Benchmark for MoAl4 (Cm)

Density
- experiment: 4.287 g/cm³ (X-ray)
- calculated, GGA-PBEsol: 4.28 g/cm³
- calculated, r²SCAN: 4.28 g/cm³
- calculated, r2SCAN+rVV10: 4.3 g/cm³